Simulation summary

## α-cristobalite SiO₂(101) with a single-silanol surface concentration of 4.9 × 10¹⁴ cm⁻², reaction O-AlMe(OH)* + H2O → O-Al(OH)2* + CH4 (co-reactant's ligand exchange; following O-H* + AlMe3 → O-AlMe2* + CH4 and then O-AlMe2* + H2O → O-AlMe(OH)* + CH4; the grafted Al is bonded to one O and one OH of the surface), 1.63 nm² cell
rev-vdW-DF2//r2SCAN+rVV10 results
remark: not checked against measurements; includes a rearrangement of the surface
adsorption energy before reaction (negative if bound): -1.00 eV

## an O vacancy near the interface of HfO2/SiO2 on Si(001), 0.4 Å into the amorphous SiO2 from interface 3, the second interface of SiO2 with HfO2, at a site bonded to 2 Hf + 1 Si
DFT-r2SCAN results
remark: one site in one model; one charge is only metastable; not converged with the cell's size; the same calculation in HSE06 missed its lab check
transition level above valence band of Si (+2/0): -0.48 eV